Calculated properties

Task: estimate the RPBE result for the (110) face of orthorhombic RhGa3 intermetallic (space group Cmcm, orthorhombic).
Answer: adsorption energy of H by RPBE 0.01 eV, adsorption energy of O by RPBE 0.39 eV and adsorption energy of H less that of O by RPBE -0.38 eV

Task: estimate the r2SCAN meta-GGA result for rhombohedral strontium yttrium cobalt oxide (Sr3YCoO6) (space group R-3c, rhombohedral).
Answer: volume 13.7 Å³/atom

Task: estimate the HSE06 hybrid DFT result for GaCl2 (space group Pnna).
Answer: calculated least direct gap 4.85 eV

Task: estimate the HSE06+D3 result for tetragonal cadmium aluminum telluride (CdAl2Te4) (space group I-42m, tetragonal).
Answer: calculated least direct gap 2.21 eV, density 5.28 g/cm³ and energy above competing phases 13 meV/atom
In experiments on CdAl2Te4 (tetragonal), the density is 5.1 g/cm³.

Q: What does rev-vdW-DF2 give for 1T-tin disulfide?
A: The formation energy is -0.44 eV/atom.
As measured, it has a formation enthalpy of -0.532 eV/atom (298 K).

Q: What does r²SCAN+rVV10 give for rhombohedral Br2GeY2 (space group R-3m, rhombohedral)?
A: The net magnetic moment is 0.00 μB/atom.

Q: What does r2SCAN meta-GGA give for monoclinic Sc2Ir2Al intermetallic (space group C2/c, monoclinic)?
A: The volume is 18.0 Å³/atom.

Task: estimate the HSE06+D3 result for orthorhombic germanium dioxide (space group Pmmn, orthorhombic).
Answer: formation energy -1.59 eV/atom
When GeO2 (phase not stated) is measured, the formation enthalpy is -580 kJ/mol (298 K).

Q: What does PBEsol give for SiO2: α-quartz with 1 F, 1 N and 3 H added, in charge state −1, structure bd85aa?
A: The energy from the start is 0.26 eV.

Task: estimate the the study of a defect (r²SCAN, against HSE06's band edges) result for H_i in tetragonal magnesium arsenide (MgAs4) (space group P4_12_12, tetragonal).
Answer: defect's formation energy in mid-gap, under the growth that favours it 1.56 eV

Task: estimate the r²SCAN+rVV10 result for the (331) surface of fluorite-type LaH2 (space group Fm-3m).
Answer: work function 1.96 eV

Q: What does r²SCAN+rVV10 give for B2 MoTa(211) surface?
A: The work function is 4.07 eV.